- Cl⁻ production by DEA to gas-phase Nb(CF3)Cl4 with Nb(CF3)Cl3 as the neutral fragment: B2GP-PLYP-D3(BJ)//ωB97X-D3(BJ) (remark: not checked against measurements) thermochemical threshold energy at 0 K -0.28 eV
- amorphous 4:1:1 indium-gallium-zinc oxide, O atom (bonded to 1 In and 2 Zn; 3.85 Å from the defect) at interstitial H (charge +1; as a hydroxyl; nearest metals Ga at 2.7 Å, Ga at 2.7 Å, In at 2.8 Å, In at 2.8 Å and In at 3.0 Å): r²SCAN (remark: not checked against measurements; a learned potential made the glass; without the cell's charged background, about 0.2 eV higher per unit of positive charge; with the core hole its sign may differ) initial-state O 1s binding-energy shift (relative to its element's mean in the defect-free film) -0.66 eV, initial-state O 1s binding-energy shift (relative to the same atom without the defect) 0.08 eV
- transition state of the gas-phase ligand exchange Hf(N(CH3)2)4 + SiCl4 → Hf(N(CH3)2)3Cl + SiCl3N(CH3)2, singlet pathway: ωB97X-D3(BJ) Si-N distance (forming bond) 1.85 Å, Si-N Mayer bond order (forming bond) 0.91
- amorphous oxide of In and Zn in the atomic ratio 1:5, O atom (bonded to 2 In and 2 Zn; 2.99 Å from the defect) at interstitial H (charge -1; as H on metal; nearest metals In at 1.8 Å, Zn at 2.7 Å, In at 2.8 Å, Zn at 2.9 Å and Zn at 2.9 Å): LAK on r2SCAN geometries (remark: such values missed their lab check; a learned potential made the glass; usually not the lowest form at this charge; includes a lasting rearrangement of the glass) quadrupole coupling C_Q of ¹⁷O 2.22 MHz
- reaction ScCp3* → Sc(cyclo[CCHCHCHCH])Cp2* + H* on Al/Sc-terminated Al3Sc(111) precovered with 6.9 CH3 per nm², simulation cell of 2.03 nm² in the surface plane: harmonic transition-state theory on rev-vdW-DF2 (remark: this method missed its lab check on clean surfaces' barriers; the surface itself rearranges; the layer rearranges into a higher form than its reference, and a lower one may exist; may be too fast, as any rise to the separated fragments isn't counted) log10 of the forward rate constant in s⁻¹ (200 °C) -0.1, log10 of the forward rate constant in s⁻¹ (300 °C) 2.0, log10 of the forward rate constant in s⁻¹ (400 °C) 3.4, log10 of the reaction probability per collision from the gas (300 °C, if the layer doesn't block it) -10.5
- TiSi (titanium monosilicide) (Pnma), Nb solute, element-rich limits at μ_i = μ_i(pure element) or where a vacancy formation energy reaches zero, other compounds neglected: optB86b-vdW on r2SCAN geometries (remark: not checked against measurements; this route is in doubt) equilibrium activation energy of diffusion as an interstitial, from its most stable site (Ti-rich) 6.24 eV, equilibrium activation energy of diffusion as an interstitial, from its most stable site (Si-rich) 7.78 eV
- reaction step from RuCl2(CO)3* and BH2* to RuCl(CO)3* and BH2Cl* on the Ru(0001) facet: harmonic transition-state theory on r2SCAN+rVV10//rev-vdW-DF2 (remark: the same calculation in rev-vdW-DF2 missed its lab check on barriers; a ligand is bound by another atom than usual; only an estimate, as no saddle converged) log10 of the backward rate constant in s⁻¹ (300 °C, per site at unit coverages) 5.3
- hydroxylated monoclinic HfO2(-111), with 2.3 terminal OH and 2.3 bridging OH per nm², band of the symmetric C-H stretch of CH2 bonded to C and Ga (one mode per cell) at the reacting site after the step O-H* + GaEt3 → O-GaEt2* + C2H6, 1.3 nm² cell: rev-vdW-DF2 (remark: not checked against measurements; the product may have lower forms) infrared intensity (per cell, field normal to the surface) 0.5 km/mol
- amorphous oxide of Ga and Zn in the atomic ratio 5:1, O atom (neighbours Ga at 1.85 Å (which has 4 O), Ga at 1.86 Å (5 O), Zn at 2.01 Å (5 O)), quenched sample #1, defects: none, rearranged to lower energy, broadening: 1 eV, energy calibration: measured ZnO peak: r2SCAN with half a core hole (remark: not checked against measurements; a learned potential made the glass) peak cross-section of the O K-edge absorption (1st of 3 peaks) 1.03 Mb, peak cross-section of the O K-edge absorption (2nd of 3 peaks) 1.26 Mb, peak cross-section of the O K-edge absorption (3rd of 3 peaks) 0.58 Mb
- wurtzite ZnO (P63mc), S on O's site next to a vacancy of O, charge +1, spin 1/2, about Cs symmetry, nucleus: S with 4 Zn at 2.24 to 2.30 Å, part of the defect, 2.24 Å from the atom with the most spin: r2SCAN on HSE06 geometries (remark: this charge is never the stable one; the isotropic part lacks core polarization) isotropic ³³S hyperfine coupling a 18.6 MHz, axial ³³S hyperfine coupling b (A∥ = a + 2b) 4.98 MHz
- Ir(acac)(CO)2* = Ir(CO)2* + acac* on Ir(211) (O precoverage 7.7 nm⁻²), 1.82 nm² cell, acac: acetylacetonate: harmonic transition-state theory on rev-vdW-DF2 (remark: this method missed its lab check on clean surfaces' barriers; an adsorbed state may be short-lived; it may split as it lands; may be too fast, as any rise to the separated fragments isn't counted) log10 of the forward rate constant in s⁻¹ (200 °C) 5.9, log10 of the forward rate constant in s⁻¹ (300 °C) 7.2, log10 of the forward rate constant in s⁻¹ (400 °C) 8.2
- amorphous oxide of In and Ga in the atomic ratio 1:5, Ga atom (neighbours O at 1.80, 1.83, 1.86 and 2.05 Å; nearest metal In at 3.02 Å; 2.29 Å from the defect) at an O vacancy (charge +2; the missing O was bonded to 1 In and 2 Ga; nearest metals Ga at 1.7 Å, Ga at 2.3 Å, In at 2.5 Å, Ga at 3.0 Å and Ga at 3.2 Å): r²SCAN (remark: such values missed their lab check; a learned potential made the glass) quadrupole coupling C_Q of ⁷¹Ga 28.7 MHz, field-gradient asymmetry η 0.68
- an extra Bi atom in amorphous Ru70Ta30, relaxed from the largest voids, mean over sites: r²SCAN (remark: not checked against measurements; a learned potential made the glass) solution energy (against bulk Bi) 1.78 eV, solution energy at the easiest hop's saddle (against bulk Bi) 3.44 eV
- Ta(110) (clean surface), ordered monolayer of the sulfonic acid C4H10O3S (R-SO3H → RSO3* + ½ H2, R = butyl): BEEF-vdW on rev-vdW-DF2 geometries (remark: not checked against measurements; a small difference, which magnifies errors) reaction energy per added molecule (on going from 3.72 to 4.35 per nm², negative if favourable) -2.6 eV, reaction energy per added molecule (on going from 4.35 to 5.21 per nm², negative if favourable) -0.9 eV
- diamond cubic Si (Fd-3m), Ga on Si's site next to interstitial Mn, charge 0, spin 2, about Cs symmetry, nucleus: Si with 3 Si at 2.35 to 2.39 Å, 1 Ga at 2.47 Å and 1 Mn at 2.70 Å, 2.7 Å from the atom with the most spin, mean of 2 alike: PBEsol on HSE06 geometries (remark: the isotropic part lacks core polarization) isotropic ²⁹Si hyperfine coupling a -5.30 MHz, axial ²⁹Si hyperfine coupling b (A∥ = a + 2b) -2.42 MHz
- initially clean monoclinic WO3(001) with 0.9 × 10¹⁴ O atoms per cm² replaced, each by 2 F atoms, reaction O(surface) + 2 HF(g) → 2 F(surface) + H2O(g), lateral cell area of 1.08 nm²: rev-vdW-DF2//r2SCAN+rVV10 (remark: not checked against measurements) mean reaction energy (from zero up to this coverage) -0.73 eV
- gaseous GaCl2(NiPr2), name: dichloro(diisopropylamido)gallium: ωB97X-D3(BJ) zero-point energy 5.426 eV
- amorphous In-Ga-Zn oxide (In:Ga:Zn = 10:1:1), In atom (neighbours O at 2.10, 2.11, 2.23 and 2.51 Å; H at 1.79 Å; nearest metal In at 3.30 Å; 1.79 Å from the defect) at interstitial H (charge -1; as H on metal; nearest metals In at 1.8 Å, Ga at 2.3 Å, In at 2.9 Å, In at 2.9 Å and In at 3.7 Å): HSE06 ΔSCF on r2SCAN geometries (remark: not checked against measurements; a learned potential made the glass; usually not the lowest form at this charge; without the cell's charged background, about 0.2 eV higher per unit of positive charge) core-level In 3d binding-energy shift (relative to its element's mean in the defect-free film) -0.36 eV
- the reaction Si(CH3)2(OCH(CH2N(CH3)2)(CH3))* → dmap* + Si(CH3)2* on Ni(111), dmap: 1-dimethylamino-2-propoxide: RPBE//rev-vdW-DF2 activation barrier from the adsorbed reactant 0.85 eV
- bare (111) surface of cubic bixbyite Y2O3, etch step *YBr + HBr(g) → *YBr-Br + H (on 1 O) (HBr splitting its H-Br bond; once the site has reacted with 1 HBr), periodic slab with a lateral area of 1.94 nm²: HSE06-D3(BJ)//r2SCAN+rVV10 (remark: not checked against measurements) reaction energy (from the separated reactants to the product) -1.85 eV
- rutile germanium dioxide (P4_2/mnm), Co on the Ge site, charge -1, atom: O with 2 Ge at 1.85 to 1.86 Å and 1 Co at 1.89 Å, 1.9 Å from the defect: r²SCAN Bader charge of O (ground state) -1.21 e, change in the Bader charge of O (from the perfect crystal) 0.08 e
- SiH2(NH2)-H + H2O2 in water, oxidation at the Si-H bond (cluster model of hydrogen-rich nitride or polysilazane), 3 more waters included explicitly, 1 mol dm⁻³ etchant, oxidation proceeds stepwise: DLPNO-CCSD(T)/CBS//B3LYP-D4 plus ωB97M-V/SMD solvation (remark: this method missed its lab check) Gibbs energy of the reactant complex relative to the separated reactants (25 °C) 22.1 kJ/mol, Gibbs energy of the intermediate relative to the separated reactants (adduct, 25 °C) -17.0 kJ/mol, Gibbs energy of the second transition state relative to the separated reactants (H-O forms, Si-H breaks and O-O breaks, 25 °C) 65.4 kJ/mol, Gibbs energy of the product complex relative to the separated reactants (25 °C) -457.1 kJ/mol
- reaction Rh(Me-amd)(CO)2* → Rh(CO)2* + Me-amd* on Rh(111) precovered with 23.5 B per nm², 1.57 nm² cell, Me-amd: N,N'-dimethylacetamidinate: r2SCAN+rVV10//rev-vdW-DF2 (remark: the same calculation in rev-vdW-DF2 missed its lab check on clean surfaces' barriers; the layer has a lower arrangement that the search missed; the surface itself rearranges; the search may have missed a lower arrangement of the layer; DFT didn't follow the whole path; the slab's lower magnetic state isn't used; it binds differently on the clean surface) energy of the transition state less that on the clean surface, both relative to the gas 1.50 eV
- Nb_Ti substitutional defect at the 180° DW on (100) in tetragonal BaTiO3, strained to match SrTiO3 in a and b, defect carrying charge +1 at (0.5, 0.5, 0.5) in units of the non-polar parent's lattice vectors, sheet density of one defect per 65 Å² of wall, wall translated with a flat profile: r2SCAN+rVV10 (remark: not checked against measurements; uncorrected for its images' field, which can attract the wall) barrier for the wall to step through the defect (easier direction) 0.245 eV, barrier for the wall to step through the defect (harder direction) 0.245 eV